Calculated properties

[optB88-vdW//rev-vdW-DF2] the reaction cyclo[C(CH2CH3)CH2CH2CH2CH2CH]* → cyclo[C(CH2CH3)CH2CH2CH2CHCH]* + H* on Mo(110) (remark: the same calculation in rev-vdW-DF2 missed its lab check): forward barrier Ea,fwd, referenced to the adsorbed reactant = 0.20 eV, TS energy vs. gas-phase reactant = -1.31 eV
[r²SCAN] 4H-silicon carbide, 4H polytype, silicon h site: Si–C interatomic distance (4 closest C neighbours) = 1.89 angstrom, spring constant along the Si–C axis for each of the 4 nearest C atoms = 10.0 eV/Å²
[rev-vdW-DF2] *CH2CHC(O)CHCHCHCH + *O → *CH2CHC(O)CHCHCHC + *OH on Ni(111) (remark: close to its periodic image, so may depend on the cell's size): TS C···H distance (bond cleavage) = 1.44 angstrom, transition-state H–O distance for the bond being formed = 1.26 angstrom, transition-state imaginary-mode wavenumber with immobile slab atoms, sign dropped = 1627 1/cm, Q_ads^TS (Bader, net) = -1.72 e, zero-point energy correction to the forward activation energy = -0.14 eV
[transition-state theory on optB88-vdW//r2SCAN+rVV10] bare W(110), reaction [C2H5O]* + HfCl4 → Cl* + [C2H5O]HfCl3 at a full inhibitor layer of ethanol (bound by EtOH → C2H5O* + ½ H2; 6.7 per nm²), 1.48 nm² cell, gas at 10 Pa (remark: not checked against measurements; a higher saddle may lie on the way; a lower path may exist; an unconfirmed saddle; the separated products may be too high; with estimated vibrations): log10 of the site-normalised net rate (s⁻¹) at 150 °C, parallel reactions not considered = -17.6, log10 of the site-normalised net rate (s⁻¹) at 250 °C, parallel reactions not considered = -14.4, log10 of the site-normalised net rate (s⁻¹) at 350 °C, parallel reactions not considered = -12.2
[transition-state theory on r2SCAN+rVV10] Si(111) whose top-layer Si atoms each carry one H, etch step (*Si)SiH2(OH) + HF(g) → *SiH + SiH2F(OH)(g) (HF breaking the last Si-Si back bond), in-plane supercell area: 1.15 nm2 (remark: this method missed its lab check on barriers): base-10 logarithm of the forward rate per unoccupied site in s⁻¹, from the gas at 1 Torr, 25 °C = -14.5, base-10 logarithm of the forward rate per unoccupied site in s⁻¹, from the gas at 1 Torr, 250 °C = -7.2, base-10 logarithm of the forward rate per unoccupied site in s⁻¹, from the gas at 1 Torr, 600 °C = -3.3, log10 of the surface reaction rate constant in s⁻¹ at 25 °C, from the adsorbed state = -11.2, log10 of the surface reaction rate constant in s⁻¹ at 250 °C, from the adsorbed state = -1.3, log10 of the surface reaction rate constant in s⁻¹ at 600 °C, from the adsorbed state = 4.0
[optB88-vdW//r2SCAN+rVV10] amorphous Al2O3 with 7.2 OH per nm², reaction [C5H7O2]* + Mo(C6H6)2 → [C5H7O2]Mo(C6H6)* + C6H6 at a full inhibitor layer of acetylacetone (enol) (bound by Hacac + OH* → C5H7O2* + H2O; 3.6 per nm²), 1.11 nm² cell (remark: not checked against measurements; a structure isn't fully relaxed; one patch of a glass that a learned potential made; the slab has a lower form): ΔEr for non-interacting reactants going to non-interacting products = 1.05 eV
[r2SCAN on HSE06 geometries] boron nitride (F-43m, No. 216), V_N-V_B, charge -1, spin 1/2, about Cs symmetry, nucleus: B with 4 N at 1.48 to 1.60 Å, 3.04 Å from the atom with the most spin, mean of 2 alike: nuclear quadrupole coupling constant of ¹¹B = -1.18 MHz, Voronoi atomic spin population ρ = -0.002 electrons
[scalar-relativistic r2SCAN] isolated neutral Cl–Ti atom pair, spin treatment: unrestricted, state: lowest found: net number of unpaired electrons at 0.6 Å = 3, net number of unpaired electrons at 0.8 Å = 5, net number of unpaired electrons at 0.9 Å = 5, net number of unpaired electrons at 1 Å = 5, net number of unpaired electrons at 1.1 Å = 5, net number of unpaired electrons at 1.2 Å = 1
[r2SCAN+rVV10] polar orthorhombic (Pca21) Hf0.5Zr0.5O2 with Mg on 3.12% of the cation sites and compensating vacancies on 1.56% of the O sites, (111) film at +3% biaxial strain, one quasi-random Zr16Hf15MgO63 cell: ρ = 7.748 g/cc, effective frequency of the polar lattice vibrations = 265 1/cm
[ωB97X-D3(BJ)] gaseous CBr2, name: dibromomethylene: Hirshfeld charge on C = -0.09 e, Hirshfeld charge per Br atom = 0.04 e
[r2SCAN + Boltzmann transport with a constant relaxation time] Al3CuLa (I4mm, No. 107), r2SCAN lattice parameters and atomic positions (remark: this method missed its lab check on Hall coefficients for a constant mean free path): ordinary low-field Hall coefficient RH for B ∥ a at 295 K (negative for electrons) = 1.58 ×10⁻¹⁰ m³/C, low-field ordinary Hall coefficient RH at 295 K for B ∥ c = 0.644 ×10⁻¹⁰ m³/C, direction-averaged ordinary low-field Hall coefficient RH at 295 K (negative for electrons) = 1.27 ×10⁻¹⁰ m³/C
[r2SCAN-D4//ωB97X-D3(BJ)] gas-phase dissociation RhCp(PH3) → RhCp + PH3 (remark: not checked against measurements; a ground state's spin is unsure): bond dissociation energy at 0 K = 1.81 eV
[RPBE on rescaled r2SCAN geometries] titanium trialuminide (I4/mmm, No. 139), free-standing wire, 0.79 nm across and running along [100],, D022 structure, 12 atoms per repeat, as Al9Ti3: density of states at the Fermi level = 0.540 states/(eV atom)
[HSE06-D3(BJ)//r2SCAN+rVV10 with a ωB97M-V cluster correction] SiO2 (amorphous, OH surface density 4.1/nm²), etch step (*O)SiF3 + COF2(g) → *OCOF + SiF4(g) (COF2 breaking the last Si-O back bond; once the site has reacted with 2 HF), scission of the 1.60 Å bond at the Si with starting bonds Si-F 1.56, 1.57, 1.57 Å and Si-O 1.60 Å, in-plane cell area 1.45 nm² (remark: not checked against measurements; one patch of a glass that a learned potential made; one site of one small amorphous model; the surface is metastable, as it has a lower form): energy change on adsorption of the intact reactant (negative if bound) = -0.41 eV, ΣE(isolated products) − ΣE(isolated reactants) = -0.14 eV, reaction energy before product desorption (relative to isolated reactants) = -0.43 eV
[HSE] BePd2 (I4/mmm, No. 139) (remark: not checked against measurements): spin-summed Fermi surface area = 33.1 Å⁻², average carrier speed at the Fermi level = 11.5 ×10⁵ m/s, density of states at the Fermi level = 0.223 states/(eV atom)
[RPBE//rev-vdW-DF2] dissociation of cyclo[CH2CH2CH2CHCH2CH2CHCH]* into COD* and H* on the Ir(211) surface, cod: 1,5-cyclooctadiene (remark: not checked against measurements): energy change of the surface reaction, each species adsorbed on its own = -0.70 eV